According to DFT (LDA), Pca2₁ ZrO<sub>2</sub> with Y on 6.25% and W on 3.12% of the cation sites (stress-free, one quasi-random Zr29Y2WO64 cell) (remark: not checked against measurements) has a calculated energy gap (counting any defect levels) of 2.56 eV. According to HSE06 on r²SCAN+rVV10 geometries, a bilayer of GaSe-type GaInS2 (S-In-Ga-S from the bottom) on GaSe in AbbA BccB stacking (sites lettered from the bottom, anions in capitals, strained to a common lattice) (remark: not checked against measurements) has a calculated energy gap of 1.97 eV. At the DFT (LDA) level, 4-layer GaSe with AbbA BccB CbbC AccA stacking (sites lettered from the bottom, anions in capitals) (remark: not checked against measurements) shows a calculated energy gap of 1.20 eV. According to HSE06 on r²SCAN+rVV10 geometries, N-doped Pca2₁ ZrO<sub>2</sub> with N substituting on 3.12% of the anion sublattice and compensating O vacancies on 1.56% of O sites (clamped to the polar phase's (111) plane at +2% biaxial strain, in its own lowest orientation, Zr32O61N2 cell) (remark: not checked against measurements) has a calculated energy gap (counting any defect levels) of 4.58 eV. According to DD-PBE0 on r²SCAN+rVV10 geometries, rutile TiO2 with 2 Al for Ti and 1 Mo for Ti in 16 formula units (lowest arrangement found, stress-free, space group Cm) (remark: not checked against measurements) has a calculated energy gap of 2.87 eV. At the DD-PBE0 on r²SCAN+rVV10 geometries level, BaTiO<sub>3</sub> (perovskite, 8 f.u. cell, 6 Pb in place of Ba) (one quasi-random cell, stress-free, space group P4mm) (remark: not checked against measurements) shows a calculated energy gap of 2.81 eV. At the HSE06 on r²SCAN+rVV10 geometries level, w-Al<sub>0.75</sub>Sc<sub>0.25</sub>N with 8.33% As on the anion sublattice (stress-free, one quasi-random Al36Sc12N44As4 cell) (remark: this method missed its lab check) shows a calculated energy gap (counting any defect levels) of 2.47 eV. According to DFT (LDA), the polar Pca2₁ phase of ZrO<sub>2</sub> with 6.25 cat.% Lu and compensating vacancies on 1.56% of O sites (clamped to the polar phase's (111) plane at -2% biaxial strain, in its own lowest orientation, one quasi-random Zr30Lu2O63 cell) (remark: not checked against measurements) has a calculated energy gap (counting any defect levels) of 3.26 eV. According to r²SCAN+rVV10, GaInTe<sub>3</sub> monolayer, α-In<sub>2</sub>Se<sub>3</sub> structure, tellurium-gallium-tellurium-indium-tellurium from the bottom (relaxed from a polar start, fourfold metal below and sixfold above) (remark: not checked against measurements) has a calculated energy gap of 0.49 eV. At the HSE06 on r²SCAN+rVV10 geometries level, polar orthorhombic (Pca21) Hf0.5Zr0.5O2 with La on 6.25% of the cation sites, compensating vacancies on 1.56% of the O sites and uncompensated vacancies on 1.56% of the O sites (stress-free, one quasi-random Hf15Zr15La2O62 cell, uniform polarization reversal with oxygen crossing the cation planes, through Pbcm) (remark: an electronic state is unsure) shows a calculated energy gap (at the transition state) of 1.19 eV. According to HSE06 on r²SCAN+rVV10 geometries, antipolar Pbca-Hf<sub>0.5</sub>Zr<sub>0.5</sub>O<sub>2</sub> with 3.12% of the host cations replaced by lanthanum and 3.12% by phosphorus (stress-free, one quasi-random Hf15Zr15LaPO64 cell) (remark: not checked against measurements) has a calculated energy gap (counting any defect levels) of 5.29 eV. According to HSE06 on r²SCAN+rVV10 geometries, Pbca-phase Hf<sub>0.5</sub>Zr<sub>0.5</sub>O<sub>2</sub>:Mg (Mg on 3.12% of cation sites) with compensating vacancies on 1.56% and further uncompensated vacancies on 1.56% of O sites (stress-free, one quasi-random Zr16Hf15MgO62 cell) (remark: not checked against measurements) has a calculated energy gap (counting any defect levels) of 2.40 eV.